First-principles data

1. Si (elemental silicon) [No. 227], B_i at the 30° Shockley partial, Burgers vector 1/6⟨112⟩, line along ⟨110⟩, glide plane (111), core structure: glide set, with its core atoms paired along the line, one defect per 15.4 Å of line: r2SCAN meta-GGA (remark: this method missed its lab check) defect–dislocation binding energy at midgap E_F, q = 0 at the core and q = +1 in the bulk, positive for attraction 1.06 eV, dislocation binding energy of the defect with charge +1, positive if attractive 0.88 eV, dislocation binding energy of the defect with charge 0, positive if attractive 1.37 eV, dislocation binding energy of the defect with charge -1, positive if attractive 1.51 eV